DFT results

polar orthorhombic (Pca2_1) Hf₀.₅Zr₀.₅O₂, Al on 6.25% of cation sites, Ce on 3.12% of cation sites, compensating O vacancies on 1.56% of O sites, σ = 0, single SQS configuration, Zr₁₅Hf₁₄Al₂CeO₆₃
functional: DFT (PBEsol)
remark: not checked against measurements
lattice constant a: 5.240 Å
b-axis lattice constant: 5.029 Å
c-axis length: 5.044 Å

monoclinic HfO₂, complex formed by silicon replacing hafnium and a hafnium monovacancy, charge state -3, total spin 1/2, approximate point group C1
functional: HSE06 hybrid DFT
total spin population on the Hf atoms: -0.02 electrons
total spin population on the O atoms: 1.02 electrons
total spin population on the Si atoms: 0.00 electrons

alpha-quartz O₂Si [#154], gallium replacing silicon, charge 0, spin 1/2, about C1 symmetry, nucleus: O with 1 Si at 1.69 Å and 1 Ga at 2.00 Å, with the most spin
functional: HSE06 hybrid DFT
remark: HSE06, which gave the structure, may spread the hole too far
¹⁷O isotropic hyperfine coupling constant: -49.5 MHz
anisotropic ¹⁷O hyperfine coupling constant b (A∥ = a + 2b): -128 MHz
nuclear quadrupole coupling constant of ¹⁷O: -13.7 MHz
η_Q: 0.58
atomic spin population (Voronoi partitioning): 0.856 electrons
atomic s spin population ρ_s (PAW sphere): 0.012 electrons

gaseous [Lu(OMe)3]2
functional: PBE0-D3(BJ)
r_min(Lu–O), centre to ligand: 1.986 Å
largest Lu-O separation between central Lu and a ligand O: 2.186 Å
intrinsic atomic orbital charge on the central Lu: 1.30 e
Bader charge of the central Lu atom: 2.21 e
interatomic distance between the two central atoms: 3.389 Å

δ′-NbN [P63/mmc]
functional: rev-vdW-DF2
remark: not checked against measurements
heat of formation at 298 K from solid niobium and N₂ gas at 1 bar, with harmonic phonons: -1.290 eV per atom

sinoite (N₂OSi₂), oxygen monovacancy, spin state with total moment 1 μB for defect charge -1 and 0 μB for defect charge -2
functional: DD-r2SCAN
remark: a lower electronic state was found; such values missed their lab check
vertical optical ionization energy, electron to the conduction band, initial charge state -2: 2.49 eV
vertical optical emission energy, defect to valence band, charge -2 before capture: 5.56 eV

thermal atomic layer deposition of rhodium from [Rh(C₂H₄)₂(acac)] and H₂O on the Rh(111) surface, doses: 10 Pa for 2 s then 100 Pa for 10 s, with 5 s purges, acac: acetylacetonate
functional: a mean-field microkinetic model on optB88-vdW//rev-vdW-DF2 (worse than guessing on published processes)
remark: this model missed its lab check; the model has no sink for the precursor's carbon, so any that stays limits growth
minimum ALD-window substrate temperature (50–400 °C scanned): 275 °C

diamond cubic Si, complex formed by selenium on a lattice site and a monovacancy, spin state with total moment 2 μB for defect charge 0 and 1 μB for defect charge -1
functional: DD-r2SCAN
remark: the spin is unsure
generalized coordinate change ΔQ, charge states 0/-1: 2.14 amu^½ Å
maximum displacement of any atom between the q = 0 and q = -1 geometries: 0.19 Å